Formula  Symmetry  System  Method  Remark  Result
RuMoN$_{2}$  P6$_{3}$/mmc, No. 194  neutral molybdenum vacancy, 32-atom simulation cell, with respect to the elemental phases  PET-MAD-S 1.6 (machine-learned potential)  -  formation energy -0.35 eV
ordered PdGe$_{0.5}$Si$_{0.5}$  P2$_{1}$, No. 4  -  r2SCAN  doubtful: it includes the strain energy of another functional's geometry  formation energy -0.30 eV/atom
AlGaScN$_{3}$  I4mm, No. 107  -  PBE  -  computed band gap 0.81 eV
MgCdZnO3  Cm  -  HSE06@PBE  -  computed band gap 2.33 eV
Cd$_{3}$SeTe$_{2}$  P3m1, No. 156  (11-20) face, film thickness 4.5 Å  PBE  doubtful: it includes the strain energy of another functional's geometry  surface energy 0.14 J/m2
GeBiTe$_{2}$  R-3m, No. 166  (11-20) face, film thickness 8.3 Å  vdW-DF-cx  -  work function 4.26 eV
Cu$_{5}$Au$_{2}$Pd  P4/mmm, No. 123  silver substitutional on gold (next to 8 Cu and 4 Pd), 1 out of 8  MACE-MPA-0 (machine-learned potential)  -  substitution energy 0.35 eV
Zr3TiRe8  P3m1  -  r2SCAN  -  density 14.69 g/cm³; mean distance to the nearest neighbour 2.730 Å; lattice constant a 5.248 Å; lattice constant c 8.586 Å; mean distance from Zr to its 16 nearest neighbours 3.113 Å; mean distance from Ti to its 16 nearest neighbours 3.098 Å